Simulation summary

Within HSE06-D3(BJ)//r2SCAN+rVV10, the etch step (*Si)2(*SiH)SiCl + H2O(g) → (*Si)2SiCl(OH) + *SiH2 (H2O breaking the Si-Si dimer bond) on Si(100)-(2×1), with one H on each dimer atom (1.18 nm² cell) (remark: r2SCAN+rVV10 missed its lab check on barriers) is found to have an energy barrier from the adsorbed reactants to the transition state of 1.34 eV, a ΔE‡ measured from the separated reactants of 1.12 eV, an E_a,rev of 1.88 eV and a ΔE‡_overall (maximum of E_j − E_i with state j after state i) of 1.34 eV.
Within r2SCAN+rVV10, Pt on free-standing 1L h-BN with a V_B under +6% biaxial strain (tensile) (adatom binding site, substrate supercell of 71 atoms) is found to have a top filled electronic level, measured from the vacuum level on the side where the atom sits of -4.82 eV and an absolute LUMO level on the vacuum scale, atom side of -4.15 eV.
Within r2SCAN+rVV10, HfO2 with the tetragonal P42/nmc structure (epitaxially strained to the (001) plane of the polar phase at -3% biaxial strain, in its own lowest-energy orientation) (remark: this method missed its lab check) is found to have an energy relative to the polar orthorhombic Pca2_1 film of 45.9 meV per formula unit.
the aqueous oxidation of the Ge-Si bond of Ge(SiH3)2F-SiH3 (a cluster model of SiGe) by HO2⁻ (3 further explicit waters, etchant at 1 mol/L, multistep oxidation) was studied in ωB97M-V/SMD//B3LYP-D4 (remark: this method missed its lab check; ωB97M-V's barriers for Ge and SiGe are far above those from measured etch rates), where its gas-phase electronic component of the free-energy barrier at 25 °C equals 15.5 kJ mol⁻¹, its implicit solvation contribution to the free energy barrier at 25 °C equals 35.0 kJ mol⁻¹, its ZPE correction to the activation free energy at 25 °C equals -7.4 kJ mol⁻¹, its ΔH_therm contribution to ΔG‡(25 °C) equals 0.9 kJ mol⁻¹ and its −TΔ‡S (25 °C) equals -4.4 kJ mol⁻¹.
Within B2GP-PLYP-D3(BJ)//ωB97X-D3(BJ), e + TaF2(OH) → OH + TaF2+ + 2e (dissociative ionization, gas phase) (remark: not checked against measurements) is found to have a thermochemical threshold at 0 K of 13.67 eV.
Within HSE06 on r2SCAN geometries, an O atom (bonded to 2 Ga and 1 Zn; 3.97 Å from the defect) at an O vacancy (charge +2; the missing O was bonded to 2 In and 1 Ga; nearest metals In at 2.2 Å, Ga at 2.3 Å, In at 2.4 Å, In at 3.3 Å and Ga at 3.6 Å) in InGaZnO4 in a low-density amorphous state at 5.53 g/cm³ (remark: such values missed their lab check; a learned potential made the glass) is found to have a ¹⁷O quadrupole coupling C_Q (eQV_zz/h) of 6.14 MHz.
Within r2SCAN+rVV10//rev-vdW-DF2, loss of a C atom from CCHCHCC* to the Al/Ir-terminated IrAl(110) surface, leaving CHCHCC* + C* (remark: not checked against measurements) is found to have a reaction energy for separately adsorbed reactants and products of 0.74 eV.
Within rev-vdW-DF2, the reaction MoO2I2* → MoO2I* + I* on Mo(110) precovered with 8.9 C per nm² (1.12 nm² cell) (remark: this method missed its lab check on clean surfaces' barriers; the layer has a lower arrangement that the search missed; the surface itself rearranges; the layer rearranges into a higher form than its reference, and a lower one may exist; may include a further rebuilding of the surface) is found to have an E_TS − E(gas-phase reactant) of -6.60 eV.
the reaction MoCl4* + SiCl3* → MoCl3* + SiCl4* on Si-terminated tetragonal MoSi2(112) was studied in harmonic transition-state theory on r2SCAN+rVV10//rev-vdW-DF2 (remark: the same calculation in rev-vdW-DF2 missed its lab check on barriers; the surface itself rearranges; only an estimate, as no saddle converged), where its log10 of the forward rate constant in s⁻¹ at 200 °C, per site at unit coverages equals -4.7, its log10 of the forward rate constant in s⁻¹ at 300 °C, per site at unit coverages equals -1.8, its log10 of the forward rate constant in s⁻¹ at 400 °C, per site at unit coverages equals 0.3 and its log10 of the site-normalized backward rate constant in s⁻¹ at unit coverages, 300 °C equals -7.1.
PF3 adsorbed on hydroxylated α-cristobalite SiO2(101) with 4.9 single Si–OH groups per nm² (molecular adsorbate, areal density 0.61 nm⁻²) was studied in HSE06-D3//r2SCAN+rVV10 (remark: the same calculation in r2SCAN+rVV10 missed its lab check), where its binding energy to the surface (negative if bound) equals -0.30 eV.
the electron-induced loss of a singly charged hydrogen cation from gas-phase SiHBr3 leaving neutral SiBr3 and 2 free electrons was studied in PBE0-D3(BJ)//ωB97X-D3(BJ) (remark: not checked against measurements), where its thermochemical threshold at 0 K equals 17.16 eV.
substitutional defect Y_Hf in an unsupported 1T-HfS2 sheet one monolayer thick was studied in dielectric-dependent range-separated hybrid r2SCAN (remark: a shallow level, mostly set by the cell's size; depends on the cell's size; such values missed their lab check), where its acceptor ionization energy (0/-) equals 0.67 eV, its charge-state transition level (0/-) under the CBM equals 2.39 eV and its (0/-1) charge transition level relative to the vacuum level equals -6.83 eV.
Tetrakis(dimethylamido)hafnium adsorbed on a full inhibitor layer of aniline (bound by aniline + OH* → C6H6N* + H2O; 2.7 per nm²) on amorphous MoO3 with 4.1 × 10¹⁴ OH/cm² (model of Mo native oxide) (slab cell with a surface area of 1.46 nm²) was studied in transition-state theory on optB88-vdW//r2SCAN+rVV10 (remark: not checked against measurements; one patch of a glass that a learned potential made; with estimated vibrations), where its activation energy for molecular desorption from the Arrhenius equation at 250 °C equals 1.90 eV, its base-10 logarithm of the rate constant for desorption of the intact molecule in s⁻¹ at 150 °C equals -2.2, its base-10 logarithm of the rate constant for desorption of the intact molecule in s⁻¹ at 250 °C equals 2.1 and its base-10 logarithm of the rate constant for desorption of the intact molecule in s⁻¹ at 350 °C equals 5.1.
Within PBEsol on rescaled r2SCAN geometries, B migration by the interstitial mechanism in NiSi [Pnma] (remark: not checked against measurements; a lower path may have been missed) is found to have a diffusion barrier along [100] without ZPE correction of 1.03 eV and an E_m along [100] (incl. r2SCAN ZPE) of 1.03 eV.
the gas-phase reaction ZrCp2Me2 + H2O → ZrCpMe2(OH) + CpH was studied in PBE0-D3(BJ), where its magnitude of the imaginary frequency at the transition state equals 997 1/cm, its R_TS(O-H) for bond breaking equals 1.327 Å, its R_TS(Zr-C) for bond breaking equals 3.752 Å, its d(C-H) of the forming bond in the transition state equals 1.317 Å and its d(Zr-O) of the forming bond in the transition state equals 2.100 Å.
gaseous EtCOMe (name: 2-butanone) was studied in CCSD(T)//ωB97X-D3(BJ), where its IP_vert equals 9.67 eV and its IE_ad equals 9.51 eV.
Within r2SCAN + T-matrix, an interstitial Zn atom in wurtzite AlN [P63mc] (charge-neutral) (remark: not checked against measurements) is found to have a resonance frequency for phonon scattering of 2.6 THz.
Within ωB97M-V//r2SCAN+rVV10, the reaction [C4H9O3P]H* + Mo(NtBu)2(NMe2)2 → [C4H9O3P]Mo(NtBu)2(NMe2)* + HNMe2 (Mo(NtBu)2(NMe2)2 = bis(tert-butylimido)bis(dimethylamido)molybdenum) at a full inhibitor layer of butylphosphonic acid (bound by BuPO3H2 + OH* → PC4H10O3* + H2O; 5.4 per nm²) on amorphous Al2O3 with 7.2 OH/nm² (slab cell with a surface area of 1.11 nm²) (remark: not checked against measurements; one patch of a glass that a learned potential made; the reference layer relaxed to a lower form; the slab has a lower form) is found to have a transition-state energy referenced to the reactants at infinite separation of 0.24 eV.
a free pair of neutral sulfur and zirconium atoms (for the lowest-energy unrestricted determinant found) was studied in scalar-relativistic r2SCAN, where its ⟨S²⟩(R = 0.5 Å) equals 0.00, its ⟨S²⟩(R = 0.6 Å) equals 0.00, its ⟨S²⟩(R = 0.7 Å) equals 0.00, its ⟨S²⟩(R = 0.8 Å) equals 0.00, its ⟨S²⟩(R = 0.9 Å) equals 0.00 and its ⟨S²⟩(R = 1 Å) equals 2.00.
A Zn atom (with a share of the trapped electrons; neighbours O at 1.96, 2.02 and 2.04 Å; nearest metal In at 2.63 Å; 2.3 Å from the defect) at interstitial H (charge -1; as a hydroxyl; nearest metals Zn at 2.3 Å, Zn at 2.3 Å, Zn at 2.5 Å, In at 2.7 Å and In at 3.1 Å) in amorphous In-Ga-Zn oxide (In:Ga:Zn = 4:2:3) was studied in DFT-r2SCAN (remark: not checked against measurements; a learned potential made the glass; it may ionize in a larger cell; metals trap two of the electrons, and in HSE06 such forms are almost never as stable as charge +1; without the cell's charged background, about 0.2 eV higher per unit of positive charge; with the core hole its sign may differ), where its initial-state Zn 1s core-level binding energy shift relative to the Zn average in the defect-free film equals 0.82 eV and its initial-state Zn 1s core-level shift (CLS) from the same atom's binding energy in the pristine structure equals 0.53 eV.
Within LAK on r2SCAN geometries, an O atom (bonded to 1 In, 1 Ga and 1 Zn; 2.82 Å from the defect) at an O vacancy holding one H (charge +1; as H on metal; the missing O was bonded to 1 In and 3 Zn; nearest metals In at 2.0 Å, Zn at 2.1 Å, Zn at 2.2 Å, Zn at 2.7 Å and Zn at 3.2 Å) in amorphous In-Ga-Zn oxide (In:Ga:Zn = 3:1:1) (remark: such values missed their lab check; a learned potential made the glass) is found to have a ¹⁷O quadrupole coupling C_Q (eQV_zz/h) of 3.97 MHz.
The A step (close-packed, with a square microfacet) on the (111) surface of CoSi2 (fluorite structure, unreconstructed, terrace ending in a whole Si-Co-Si layer, one layer high, from the vicinal (112) surface with terraces 8.7 Å wide, third lowest-energy edge termination in PBEsol at midway chemical potentials, whose least coordinated atom is Co with 4 neighbours, with 1 fewer Si atom per period than the crystal and its terraces would have, mean over the Si atoms with 9 neighbours within 2.76 Å) was studied in DFT-PBEsol, where its displacement u_⊥ from the bulk lattice site (normal to the vicinal plane, positive outwards) equals -0.05 Å and its mean bond strain with respect to the bulk crystal equals -1.2 %.
thermal atomic layer deposition of RhSi on Si-terminated MnP-type RhSi(011) (b < a < c) using Rh(acac)3 followed by SiH2I2 (doses: 10 Pa for 2 s then 100 Pa for 10 s, with 5 s purges, acac: acetylacetonate) was studied in a mean-field microkinetic model on rev-vdW-DF2 (worse than guessing on published processes) (remark: this model missed its lab check; growth from the precursor alone may be false; the model has no sink for the precursor's carbon, so any that stays limits growth; some by-products' volatility is assumed; by-products leave only because the model's crowding weakens their binding; self-limited growth, with solid SiO2 favoured), where its net Rh gain per ALD cycle at a substrate temperature of 400 °C equals 3.2 atoms/nm² and its net Si gain per ALD cycle at a substrate temperature of 400 °C equals 4.2 atoms/nm².
Within DFT-r2SCAN, Sb substituting for Zn in zincblende ZnSe [F-43m] is found to have a Bader charge on Sb for defect charge state q = +2 of 1.07 e, a Bader charge on Sb for defect charge state q = +1 of 1.01 e, a Bader charge on Sb for defect charge state q = 0 of 0.69 e and a Bader charge on Sb for defect charge state q = -1 of 0.43 e.
Within r2SCAN on r2SCAN+rVV10 geometries, 2H-WS2 (space group P63/mmc) with Cl replacing 1.56% of the S atoms (5.7×10²⁰ cm⁻³) (layered bulk, ordered array of neutral dopants, undoped r2SCAN+rVV10 cell) (remark: not checked against measurements) is found to have a (E_F − E_CBM)_SOC − (E_F − E_CBM)_noSOC for the rigid-band pristine host with the same number of electrons of -0.004 eV.
LuNi2Ge2 [I4/mmm] was studied in DFT-r2SCAN (remark: not checked against measurements), where its Ge p-state weight in the summed PDOS at E_F equals 21 %.
the gas-phase reaction AlMe2(OiPr) → AlMe2(OH) + propene was studied in ωB97M(2)//PBE0-D3(BJ) (remark: not checked against measurements), where its ΔH‡ (298 K), one step equals 264.0 kJ mol⁻¹.
Within HSE06 on r2SCAN geometries, B on In's site at the P core of the Lomer edge dislocation in InP [F-43m] (Burgers vector 1/2⟨110⟩, line along ⟨110⟩, glide plane (001), core structure: 5/7 ring, one defect per 16.7 Å of line) (remark: the same calculation in r2SCAN missed its lab check in Si; the crystal between the cell's cores is strongly sheared) is found to have a segregation energy to the dislocation for charge state 0, sign chosen so that positive means attraction of 1.55 eV.
Within rev-vdW-DF2, the reaction Ru(C6H6)(chd)* → Ru(cyclo[CCHCHCHCHCH])(chd)* + H* on Ru(0001) precovered with 3.8 NH per nm² (1.59 nm² cell, chd: 1,3-cyclohexadiene) (remark: this method missed its lab check on clean surfaces' barriers; any barrier to entering the layer is left out) is found to have an E_TS − E(gas-phase reactant) of -0.35 eV.
an Mo atom inserted into amorphous SiOCN containing 11% H (mean over the most stable site of each cell) was studied in PBEsol on r2SCAN geometries (remark: not checked against measurements; the glass is a bond-switching model), where its charge-state transition level (2+/+) referenced to the VBM equals 0.90 eV and its charge-state transition level (+/0) referenced to the VBM equals 1.86 eV.
Within PBE0-D3(BJ), the gas-phase reaction InBr3(NH2Me) → InBr3 + MeNH2 is found to have a reactant In-N distance to the leaving group of 2.282 Å, a cumulative Wiberg-Mayer bond order of the leaving ligand to the remaining fragment of 0.39, an inverse compliance constant of the breaking bond of 103 N/m, a q_Bader(leaving ligand) in the reactant of 0.15 e and an electronic bond dissociation energy without fragment relaxation of 149 kJ mol⁻¹.
Ge on Zr's site in monoclinic ZrO2 [P21/c] (net spin 1 μB at charge -1 and 0 μB at charge -2) was studied in DFT-HSE06 (remark: one charge is never the lowest (negative U)), where its charge-state transition level (-/2-) referenced to the VBM equals 3.50 eV and its charge-state transition level (-/2-) under the CBM equals 1.79 eV.